Computed values

## MnS (space group I-4m2, No. 119)
r²SCAN results
magnetic moment per atom: 0.00 μ_B/atom

## Na3SbO3 (space group I-43m), at 9 GPa
GGA-PBEsol results
unit-cell edge length a: 9.026 Å
mass density: 4.312 g/cc
⟨dNN⟩: 2.088 Å
d_min(Sb–first shell): 1.940 Å
longest Sb bond length in the first coordination shell: 1.940 Å
dilatation ΔV/V: -13.59 %

## Mn2MoRu4Zr (space group R-3m, No. 166), biaxially strained by -0.75% in the (0001) plane
LDA results
magnetic moment per atom: 0.97 μ_B/atom

## FeMnPt6 (space group P4/mmm, No. 123), biaxially strained by -1.6% in the (100) plane
SCAN results
electronic DOS in a window of about ±0.2 eV centered on the Fermi energy: 0.589 states/eV per atom
spin polarization P close to the Fermi level: 9.18 %
maximum site-projected spin moment: 4.040 μB

## Al8Fe7Ga8Ti6 (space group Fm-3m, No. 225)
GGA-PBE results
atomic volume: 14.5 Å³/atom

## Bi3La5 (space group P63/mcm, No. 193)
r²SCAN results
E_f: -1.00 eV per atom

## C2PbSi (space group P-4m2, No. 115)
GGA-PBE results
directionally averaged hole effective mass (harmonic mean): 0.238 mₑ

## BiGaGe2S5 (space group P3m1, No. 156), under 1.5 GPa
rev-vdW-DF2 results
unit-cell edge length a: 3.775 Å
c-axis lattice parameter: 14.99 Å
mass density: 5.244 g/cc
⟨dNN⟩: 2.610 Å
d_min(S–first shell): 2.426 Å
longest S bond length in the first coordination shell: 2.962 Å

## CGaGeV (space group P3m1, No. 156)
r²SCAN results
electronic DOS in a window of about ±0.2 eV centered on the Fermi energy: 0.384 states/eV per atom
spin polarization P close to the Fermi level: -7.71 %
maximum site-projected spin moment: 1.535 μB

## Ga8SSe3Te4 (space group P3m1, No. 156)
r2SCAN+D3(BJ) results
atomic volume: 26.9 Å³/atom

## MgMnSe2 (space group Cm, No. 8)
GGA-PBE results
atomic volume: 26.4 Å³/atom

## V6PtSi (space group Pm-3), -2.25% biaxial strain in the (001) plane, other dimensions held
GGA-PBE results
frequency of the lowest Γ-point optical mode (negative values denote imaginary frequencies): 88.68 cm⁻¹

## MgO4Sn3 (space group P4mm, No. 99), under 8 GPa
PBE+D3(BJ) results
unit-cell edge length a: 3.813 Å
c-axis lattice parameter: 8.033 Å
mass density: 6.319 g/cc
⟨dNN⟩: 2.117 Å
d_min(Mg–first shell): 1.955 Å
longest Mg bond length in the first coordination shell: 1.955 Å

## Hf2TiSe6 (space group P-3m1)
LDA results
remark: doubtful
electronic DOS in a window of about ±0.2 eV centered on the Fermi energy: 0.157 states/eV per atom

## Ge4SSeTe2 (space group Pm)
LDA results
theoretical Eg: 0.41 eV

## RuNiGe2 (space group P21), +1.5% biaxial strain in the (010) plane
r²SCAN results
density of states at the Fermi level: 0.142 states/eV per atom

## HgMgTe3Zn (space group Cm, No. 8)
r²SCAN results
atomic volume: 32.5 Å³/atom

## Ca3P4 (space group Fdd2, No. 43)
GGA-PBE results
frequency of the lowest Γ-point optical mode (negative values denote imaginary frequencies): 99.29 cm⁻¹

## Co2FeMn (space group I-4m2, No. 119)
PET-OMat-S (machine-learned potential) results
remark: not the ground state
elastic modulus C44: 155.3 GPa
Hill-averaged Poisson ratio: 0.185
longitudinal acoustic velocity (polycrystalline average): 5.488 km/s
transverse wave speed cT in a polycrystalline solid: 3.410 km/s
Debye characteristic temperature from elastic data: 504.8 K

## CoMnNi2 (space group F-43m, No. 216)
GGA-PBEsol results
theoretical Eg: 0.00 eV

## In2Ga3AuBi6 (space group P3m1)
LDA results
mass density: 8.071 g/cc
⟨dNN⟩: 2.735 Å
unit-cell edge length a: 4.481 Å
c-axis lattice parameter: 22.36 Å
average of the 4 shortest interatomic distances from the Bi site: 2.763 Å

## AsGa3N2 (space group P3m1, No. 156), biaxially strained by +1% in the (0001) plane
LDA results
electronic DOS in a window of about ±0.2 eV centered on the Fermi energy: 0.102 states/eV per atom

## Li2HfWO6 (space group R3), -4.5% uniaxial strain along [0001]
SevenNet-0 (machine-learned potential) results
energy difference ΔE with respect to the unstrained lattice: 11.54 meV per atom
tension-positive uniaxial stress: -7.195 GPa

## TaTe2 (space group R-3m, No. 166)
r2SCAN+rVV10 results
remark: without LO-TO splitting
highest optical phonon frequency at Γ: 220 cm⁻¹